Calculated properties

crystal & space group & system & theory & remark & result & lab value \\
\hline
MgLaCd & Cmcm, no. 63 & - & DFT-r2SCAN & - & theoretical VBM–CBM gap 0.00 eV & - \\
W3Si5C8 & Pm, no. 6 & neutral missing W atom (V(W)) (site 1 of 3), pure-element reservoirs, 64-atom supercell & DFT-r2SCAN & - & defect formation energy 1.56 eV & - \\
Ca2Zn4GeSi3 & C222 & In substituting for Si (5-fold site), 1 in 9 & DFT (LDA) & doubtful: it includes the strain energy of another functional's geometry & energy of substitution 0.59 eV & - \\
corundum-type gallium(III) oxide & - & H-on-O substitution (H(O)), site fraction 1/24 & DFT-HSE06 & - & energy of substitution 6.04 eV & - \\
MgPb2S3 & P-3m1, no. 164 & - & r2SCAN+SOC & - & effective mass of electrons 0.33 m_0 & - \\
In2GaAlS6 & C2/c & (010) surface, 7.8 Å film & DFT-PBEsol & - & surface energy γ 0.30 J/m2 & - \\
Ru3Pd4 & C2/m, no. 12 & - & DFT (LDA) & - & density of states within about 0.4 eV of the Fermi energy 1.235 states/eV per atom & - \\
Zr2FePtSb2 & I-42d, no. 122 & - & DFT-PBEsol & - & formation energy per atom -0.85 eV/atom & - \\
(100)-oriented TmMn2Ge2 surface & I4/mmm, no. 139 & 3.9 Å thick & DFT-PBEsol & - & magnetization M 1.50 μB/atom & - \\
HfZr4NbN6 & P3m1, no. 156 & S-on-N substitution (S(N)) (site 5 of 6), site fraction 1/18 & DFT-PBEsol & - & density of states within about 0.4 eV of the Fermi energy 0.351 states/eV per atom & - \\
(100)-oriented ordered In0.6Ga0.4Sb surface & I-4m2, no. 119 & 4.5 Å thick & DFT-r2SCAN & - & ionisation energy 4.95 eV & - \\
Ca2HfPbO6 & P2_1/c, no. 14 & - & DFT-HSE06 & - & lattice parameter a 5.599 Å; lattice parameter b 5.802 Å; lattice constant c 9.799 Å; D_calc 7.127 g/cm³; mean nearest-neighbour (NN) spacing 2.136 Å; angle β between the conventional lattice vectors a and c 124.7 deg & - \\
Ge2SiC & Pm, no. 6 & - & DFT-r2SCAN & - & density of states within about 0.4 eV of the Fermi energy 0.066 states/eV per atom & - \\
KNCO & R3m, no. 160 & - & HLE17 & - & theoretical smallest direct gap 6.111 eV & - \\
ZrTi2N3 & P-3m1, no. 164 & neutral missing N atom (V(N)) (site 2 of 4), pure-element reservoirs, 48-atom supercell & DFT-PBEsol & - & defect formation energy 2.81 eV & - \\
hexagonal tungsten carbide & - & Re-on-W substitution (Re(W)), site fraction 1/18 & vdW-DF-cx & doubtful: it includes the strain energy of another functional's geometry & energy of substitution 0.21 eV & - \\
(101)-oriented Nb2Pt surface & I4/mcm, no. 140 & 8.0 Å thick & r2SCAN+D3(BJ)-ATM+SOC & - & theoretical VBM–CBM gap 0.00 eV & bulk Nb2Pt (P42/mnm): band gap 0 eV (a metal, no gap) \\
Y8Si5As & I-4, no. 82 & neutral missing Si atom (V(Si)) (site 2 of 2), 28 atoms/cell & DFT-r2SCAN & - & average outward displacement of the defect's nearest neighbors 0.046 Å; greatest distance moved by any host atom 0.143 Å & - \\
Nb2Pt9Au & P4/mmm, no. 123 & neutral H at an interstitial site (H(i)), 24 atoms/cell & DFT-r2SCAN & - & greatest distance moved by any host atom 0.112 Å & - \\
TaMo3Se8 & Pm & Bi substituting for Mo (site 3 of 3), 1 in 6 & DFT-r2SCAN & - & density of states within about 0.4 eV of the Fermi energy 0.360 states/eV per atom & - \\
L12 CrNi3 & - & - & LDA (VWN) & - & density of states within about 0.4 eV of the Fermi energy 1.250 states/eV per atom; degree of spin polarisation around EF 66.11 %; maximum site-projected spin moment 1.914 μB & - \\
thallium hexafluoroarsenate (TlAsF6) & R-3, no. 148 & (11-20)-oriented surface, 7.6 Å thick & DFT-HSE06 & - & theoretical VBM–CBM gap 6.77 eV & - \\
Hf2TiSnZn2N2 & Amm2, no. 38 & - & r2SCAN+rVV10 & doubtful: it includes the strain energy of another functional's geometry & formation energy per atom -0.56 eV/atom & - \\
ordered Ga0.25Al0.75P0.75Sb0.25 & P3m1, no. 156 & neutral missing Ga atom (V(Ga)), pure-element reservoirs, 32-atom supercell & optB86b-vdW & doubtful: it includes the strain energy of another functional's geometry & defect formation energy 3.05 eV & - \\